DFT results

NbVRh6 in P-6m2
functional: PBEsol
calculated bandgap energy: 0.00 eV

CaGe4O9 in C2, +0.5% isotropic strain within the (010) plane
functional: GW (G0W0 from r2SCAN)
calculated bandgap energy: 5.75 eV

BaSrSnO4 in Cmc21
functional: evGW0@r2SCAN
calculated bandgap energy: 4.98 eV

TaFeB in Cmcm, at 8 GPa
functional: PBEsol+DMFT
calculated bandgap energy: 0.00 eV

GeSnTe4 in Cmc21
functional: rev-vdW-DF2
calculated bandgap energy: 0.00 eV

beta1-K2UF6
functional: HSE06
calculated bandgap energy: 3.49 eV

Fe2CoNiGe8 in Immm
functional: HSE06
calculated bandgap energy: 0.00 eV

C16H4Cl4N4 in P-1, under biaxial strain of +1% in the (001) plane, other dimensions fixed
functional: HSE06+D3(BJ)
calculated bandgap energy: 2.36 eV

Sn3Ge7 in I-4m2
functional: LDA
calculated bandgap energy: 0.00 eV

Y3Cu2Au in P4/mmm
functional: PBEsol
calculated bandgap energy: 0.00 eV

Fe5Sn in P-3m1
functional: HSE06
calculated bandgap energy: 0.00 eV

C7H9N in Fdd2, P = 2 GPa
functional: LDA
calculated bandgap energy: 3.55 eV

SnO2 in Fd-3m, -3.6% strain along the [110] axis, no transverse cell relaxation
functional: DD-r2SCANH
calculated bandgap energy: 5.22 eV
experiment: unstrained SnO2 (phase not stated): band gap 3.6 eV (bulk, approximate)

Ag3C in P6322
functional: HSE06
calculated bandgap energy: 0.00 eV

ZrP2O6F2 in P-3m1
functional: DD-RSH-CAM
calculated bandgap energy: 8.63 eV

InPbSb in P63mc, using the InSnSb cell parameters
functional: TM
calculated bandgap energy: 0.00 eV

BaSb2Nb2O9 in I4/mmm
functional: HSE06+D3(BJ)
calculated bandgap energy: 2.79 eV

Be2CdHgSe4 in I-42m
functional: HSEsol
calculated bandgap energy: 1.97 eV

Cs2Ba2AsSb in P4mm
functional: HSE06
calculated bandgap energy: 1.62 eV

SrPtCd6 in P4/mmm
functional: OFR2
calculated bandgap energy: 0.00 eV

HfAuMn in I4mm, using the HfPdMn cell parameters
functional: TM
calculated bandgap energy: 0.00 eV

Pb2SnSiSb4 in I-4
functional: HSE06
calculated bandgap energy: 0.00 eV

Ga5AlP2Sb4 in C2
functional: B1WC
calculated bandgap energy: 1.24 eV

Mg2In2Se3Te2 in P-3m1
functional: r2SCAN
calculated bandgap energy: 1.59 eV